Calculated properties

With harmonic transition-state theory on optB88-vdW//rev-vdW-DF2, we obtain for conversion of the ring species cyclo[CCCCHCH(O)CH]* to cyclo[CCCCCH(O)CH]* with release of H* onto Mo(110) (remark: the same calculation in rev-vdW-DF2 missed its lab check on barriers) a log10 of the forward rate constant in s⁻¹ (200 °C) of 5.4, a log10 of the forward rate constant in s⁻¹ (300 °C) of 6.7, a log10 of the forward rate constant in s⁻¹ (400 °C) of 7.7 and a log10 of the backward rate constant in s⁻¹ (300 °C, per site at unit coverages) of 4.7. With harmonic transition-state theory on RPBE//rev-vdW-DF2, we obtain for the elementary step Co(CO)₂* → Co(CO)* + CO* on CoAl(110) with mixed Al/Co termination (remark: may include the slab's own magnetism) a log10 of the forward rate constant in s⁻¹ (200 °C) of 7.0, a log10 of the forward rate constant in s⁻¹ (300 °C) of 8.1, a log10 of the forward rate constant in s⁻¹ (400 °C) of 8.8 and a log10 of the backward rate constant in s⁻¹ (300 °C, per site at unit coverages) of 6.3.